Calculated properties

oxygen interstitial near the heterointerface of an amorphous HfO$_{2}$ film on amorphous SiO$_{2}$, 6.0 Å into the amorphous HfO2 from interface 1, bonded to 2 O at charge +2, bonded to 3 Hf at charge -2 by HISS (remark: one site in one model; a metastable level in HSE06; includes a wider rearrangement of the stack; the defect moves or rebonds away from this site; not converged with the cell's size; its depth differs with its charge; the same calculation in HSE06 missed its lab check) => +1/-2 CTL referenced to the VBM of amorphous HfO$_{2}$ 1.95 eV, 0/-1 CTL referenced to the VBM of amorphous HfO$_{2}$ 2.24 eV, -1/-2 CTL referenced to the VBM of amorphous HfO$_{2}$ 1.74 eV
oxygen vacancy with incorporated hydrogen near the interface between amorphous HfO$_{2}$ and the amorphous Al$_{2}$O$_{3}$ beneath it, 5.0 Å into the amorphous Al2O3 from interface 1 by HISS (remark: one site in one model; a metastable level in HSE06; the glass itself may hold the carrier; the same calculation in HSE06 missed its lab check) => +1/0 CTL referenced to the VBM of amorphous HfO$_{2}$ 5.55 eV